Calculations on a 2D sheet of SnSSe with WC (remark: doubtful: the gap is so narrow that the bands may be crossed or inverted) yield a computed electronic band gap of 0.14 eV.

With rigid-ion Morse (force field), we obtain for SnSiO4 (space group Cmmm) (+1% biaxial strain in the (010) plane) (remark: without LO-TO splitting) a maximum zone-center phonon frequency (no LO-TO splitting) of 921 cm⁻¹.

With LAK, we obtain for tetragonal YPd2Sb2 (space group P4/nmm) (remark: doubtful: it includes the strain energy of another functional's geometry) an enthalpy of formation of -0.63 eV/atom.

Calculations on α-Li2O (+2% biaxial strain in the (111) plane) with PBE yield an energy difference ΔE with respect to the unstrained lattice of 3.344 meV per atom and an average in-plane normal stress (+ tensile, − compressive) of 3.047 GPa.